Calculated properties

With DFT (r2SCAN), we obtain for Cd$_{2}$Si$_{2}$P$_{3}$Sb (C2) a calculated smallest direct gap of 1.122 eV.
Calculations on Zr$_{2}$As (I4/mmm) (+2% uniaxial strain along [001], other dimensions held) with LAK yield a DOS within ~0.2 eV of E$_{F}$ of 0.547 states/eV per atom.
Calculations on ScPt$_{2}$Ag (P4/mmm) with DFT (r2SCAN) yield a mean atomic volume of 16 A^3/atom.
Calculations on NaTiSe$_{2}$ (I$\bar{4}$m2) with hybrid DFT (HSE06) (remark: doubtful) yield a calculated electronic band gap of 1.4 eV.
Calculations on Mn$_{3}$FeNi$_{2}$ (P4/mmm) (-1.5% biaxial strain in the (110) plane) with PBEsol+DMFT yield a largest long-lived d-shell local moment in the paramagnetic state of 3.517 μ_B and a largest instantaneous d-electron local moment of 3.674 μ_B.
With DFT-PBEsol, we obtain for Co$_{4}$PdPt$_{3}$ (I4/mmm) a magnetization M of 1.1 μB/atom.
Calculations on Ba$_{2}$HfTaO$_{6}$ (Fm$\bar{3}$m) with mBEEF yield a mean atomic volume of 14 A^3/atom.
With MACE-MPA-0 (machine-learned potential), we obtain for Cu2SnGaP4 (I-4) a minimum optical phonon frequency ω$_{min}$ at the Γ point (imaginary modes negative) of 82.04 cm^-1.
Calculations on Ru$_{4}$RhAl$_{5}$ (P4/mmm) with DFT (r2SCAN) yield a density ρ of 8.052 g/cc, a nearest-neighbor distance averaged over all atoms of 2.574 Å, a unit-cell edge length a of 2.981 Å, a length of lattice vector c of 14.90 Å and a Rh-site bond length averaged over the 8 nearest neighbours of 2.603 Å.
Calculations on La2YCd (P4/mmm) with DFT-PBEsol yield a bulk modulus B of 42 GPa.
With r²SCAN0, we obtain for Mg$_{4}$AsPN$_{6}$ (Cm) (remark: doubtful: it includes the strain energy of another functional's geometry) a mixing enthalpy with respect to Cmc21 Mg$_{2}$PN$_{3}$ and Cmc21 Mg$_{2}$AsN$_{3}$ of 6.720 meV per atom.
Calculations on La2PdCu (P4/mmm) with hybrid DFT (HSE06) yield an elastic tensor component C$_{13}$ of 43.34 GPa, an elastic tensor component C$_{33}$ of 93.38 GPa, an elastic tensor component C$_{44}$ of 11.89 GPa, a ν (Hill average) of 0.369, a v$_{L}$ (polycrystal) of 3.340 km s⁻¹ and a v$_{t}$ (polycrystal) of 1.523 km s⁻¹.